Simulation summary

- amorphous InGaZnO4 surface with OH at an areal density of 6.9 nm⁻², surface Ga atom (bonded to 3 O, and to N of the adsorbate; 1.0 Å below the adsorbate-free surface's top heavy atom) beside reacted Ta(NMe2)5 (turned into C10H31N5Ta (with H from the slab, on Ga and O)), coverage 0.86 per nm²: r²SCAN ΔSCF on r²SCAN+rVV10 geometries (remark: its lab check passed, but had no case like this; one small patch, and a learned potential made the glass; the surface is metastable, as it has a lower form; its calibration, in a metal, may not carry over; other products may be lower) Ga 2p3/2 binding energy (referenced to the vacuum level of the adsorbate-free surface, calibrated to one measured line) 1122.04 eV